| Compound | Symmetry | System | Theory | Remark | Result |
|---|---|---|---|---|---|
| RuAl intermetallic | Pm3̄m, No. 221 | under [100] uniaxial tensile stress | r²SCAN | - | distance between the Ru-Ru neighbours that the load stretches most (at 12.5% tensile strain) 3.354 Å; distance between the Ru-Ru neighbours that the load stretches most (at 15% tensile strain) 3.428 Å; distance between the Ru-Ru neighbours that the load stretches most (at 16.4% tensile strain) 3.470 Å; distance between the Ru-Ru neighbours that the load stretches most (at 17.5% tensile strain) 3.503 Å; distance between the Ru-Ru neighbours that the load stretches most (at 18.1% tensile strain) 3.521 Å; distance between the Ru-Ru neighbours that the load stretches most (at 18.8% tensile strain) 3.540 Å |
| Ru | Fm3̄m, No. 225 | under [111] uniaxial tensile stress | r²SCAN | past the first instability in r2SCAN | distance between the Ru-Ru neighbours that the load stretches most (at 20% tensile strain) 3.023 Å; distance between the Ru-Ru neighbours that the load stretches most (at 22.5% tensile strain) 3.068 Å; distance between the Ru-Ru neighbours that the load stretches most (at 25% tensile strain) 3.114 Å |